Calculated properties

At the r2SCAN level, MgPt2Ga in Fm-3m shows a hyperbolic window width ΔE of 0.00 eV, a C* value in CIELAB colour space of 12, a L* of 75, an a* (CIE 1976 L*a*b*) of 10, a CIELAB b* of 6 and a smallest principal value of ħω_p of 7.91 eV. Experimentally, ZrSiO4 (I41/amd) has a density of 4500 kg/m³ (zircon). According to r2SCAN+rVV10, zircon-type ZrSiO4 has a D_calc of 4.66 g/cm3, an energy above the lowest-energy combination of other phases of -51 meV/atom and a cohesion energy of 7.18 eV per atom. At the r2SCAN+rVV10, from the Fermi surface level, Cs3CdIn8 in I-4m2 shows a ⟨ωp⟩ of 2.15 eV. According to r2SCAN+rVV10, SiAsH in P3m1 has a heat of formation of 0.0 eV per atom. According to r2SCAN, Cu2SnS4 in P-3m1 has a heat of formation of -0.4 eV per atom. At the r2SCAN+rVV10 level, Rb3BaSbTe in P-6m2 (element: Ba) shows a lowest phonon frequency among zone-center optical and cell-doubling modes (dispersion-corrected r2SCAN) of 14 cm-1. At the r2SCAN+U level, cubic perovskite potassium trifluoronickelate shows a heat of formation of -2.7 eV per atom. According to r2SCAN, LaCuGe2 in Cmcm has a bulk elastic modulus of 88 GPa.